Calculated properties

Dy$_{2}$Ru$_{3}$Ge$_{5}$ [Ibam] by r2SCAN meta-GGA => states at the Fermi level 0.14 per eV per atom
La6SeS5 [C2/m] by r2SCAN+rVV10 => states at the Fermi level 0.58 per eV per atom
Pd3Sb [Pmmn] by r2SCAN meta-GGA => states at the Fermi level 0.51 per eV per atom
BaRu4Ge4 [I4/m] by r2SCAN meta-GGA => states at the Fermi level 0.31 per eV per atom
ZrCuGeAs [P4/nmm] by r2SCAN meta-GGA => states at the Fermi level 0.14 per eV per atom
La$_{3}$Pd$_{2}$PtSn$_{3}$ [P-62m] by r2SCAN meta-GGA => states at the Fermi level 0.23 per eV per atom
MgZr2Pd2Zn2 [C2/m] by r2SCAN meta-GGA => states at the Fermi level 0.57 per eV per atom
CaRh$_{2}$Ge$_{2}$ [I4/mmm] by r2SCAN meta-GGA => states at the Fermi level 0.27 per eV per atom
Ni$_{4}$As [I4/m] by r2SCAN meta-GGA => states at the Fermi level 0.90 per eV per atom
WRu$_{5}$ [Amm2] by r2SCAN meta-GGA => states at the Fermi level 0.86 per eV per atom
Sc$_{2}$ZrAu$_{4}$Zn$_{2}$ [Amm2] by r2SCAN meta-GGA => states at the Fermi level 0.60 per eV per atom
GaNbS2 [P-6m2] by r2SCAN meta-GGA => states at the Fermi level 0.11 per eV per atom
LaScAu$_{4}$ [P4/mmm] by r2SCAN meta-GGA => states at the Fermi level 0.45 per eV per atom
Sr$_{2}$Au$_{4}$Zn$_{3}$Ga [P-4m2] by r2SCAN meta-GGA => states at the Fermi level 0.40 per eV per atom
YP$_{2}$O$_{7}$ [Pa-3] by r2SCAN meta-GGA => states at the Fermi level 0.56 per eV per atom
W$_{3}$Al [Pm-3n] by r2SCAN meta-GGA => states at the Fermi level 0.39 per eV per atom
Fe$_{4}$Ir$_{3}$Pd [Pmmm] by r2SCAN meta-GGA => states at the Fermi level 0.46 per eV per atom
BaMoCoP$_{2}$ [I-4m2] by r2SCAN meta-GGA => states at the Fermi level 0.64 per eV per atom
Mg$_{2}$Fe$_{3}$As [R-3m] by r2SCAN meta-GGA => states at the Fermi level 0.79 per eV per atom
ordered ScSb$_{0.8}$As$_{0.2}$ [I4/mmm] by r2SCAN meta-GGA => states at the Fermi level 0.14 per eV per atom
Pt$_{5}$InP [P4/mmm] by r2SCAN meta-GGA => states at the Fermi level 0.18 per eV per atom
Sc$_{5}$Sb$_{3}$N [P6$_{3}$/mcm] by r2SCAN meta-GGA => states at the Fermi level 0.65 per eV per atom
Zr$_{4}$RhC$_{2}$ [Cmcm] by r2SCAN meta-GGA => states at the Fermi level 0.39 per eV per atom
NiPtGa2 [C2/m] by r2SCAN meta-GGA => states at the Fermi level 0.40 per eV per atom